Calculated properties

CdS2Te2Zn3 [P-4m2, #115] was studied in PBE+D3, where its computed electronic band gap equals 0.90 eV.
bcc Co was studied in PW91, where its computed electronic band gap equals 0.00 eV. In experiments on Co (P63/mmc), the band gap is 0 eV (a metal, no gap).